Calculated properties

We ran DFT-HSE06 on the (11-20) surface of hexagonal Ti4GaC2Se (space group P-6m2, #187) (4.7 Å thick film) and found that its electronic density of states near the Fermi level (within about 0.2 eV) is 0.432 states/eV per atom.
When tetragonal Y5Ir4Ni (space group P4/mmm, #123) is calculated with GAM, the electronic density of states near the Fermi level (within about 0.2 eV) is 0.485 states/eV per atom.
We ran DFT-PBEsol on the (11-20) surface of hcp Au (space group P63/mmc) (5.7 Å film) (remark: doubtful) and found that its electronic density of states near the Fermi level (within about 0.2 eV) is 0.482 states/eV per atom.
When the (100) surface of monoclinic Y5SiSe5 (space group C2/m, #12) (18.2 Å thick film) is calculated with HSE12, the electronic density of states near the Fermi level (within about 0.2 eV) is 0.250 states/eV per atom.
We ran MS0 on the (001) surface of BaPt4Si4 (space group I4/m) (6.9 Å film) and found that its electronic density of states near the Fermi level (within about 0.2 eV) is 0.430 states/eV per atom.
When the (001) surface of cubic LuB12 (lutetium dodecaboride) (space group Fm-3m, #225) (3.7 Å thick film) is calculated with r2SCAN+rVV10, the electronic density of states near the Fermi level (within about 0.2 eV) is 0.298 states/eV per atom.
When the (101) surface of La5Cu4Zn (space group P4/mmm) (7.1 Å film) is calculated with DFT-PBEsol (remark: doubtful), the electronic density of states near the Fermi level (within about 0.2 eV) is 1.073 states/eV per atom.
When orthorhombic Zr2O (space group Pnnm, #58) is calculated with DFT-HSE06, the electronic density of states near the Fermi level (within about 0.2 eV) is 0.282 states/eV per atom.
When hexagonal WNi3 (space group P63/mmc, #194) is calculated with MS-B86bl, the electronic density of states near the Fermi level (within about 0.2 eV) is 0.947 states/eV per atom.
When a (11-20)-cut slab of La2NiCuO6 (~11 Å thick, outermost O replaced by S) is calculated with DFT-HSE06, the electronic density of states near the Fermi level (within about 0.2 eV) is 0.131 states/eV per atom.
We ran DFT-HSE06 on the (10-10) surface of hexagonal Au5Cu (space group P-62m, #189) (12.7 Å thick film) and found that its electronic density of states near the Fermi level (within about 0.2 eV) is 0.219 states/eV per atom.
When a nanosheet of rhombohedral CoPt3Se8 (space group R-3m, #166) (1L) is calculated with DFT-HSE06, the electronic density of states near the Fermi level (within about 0.2 eV) is 0.332 states/eV per atom.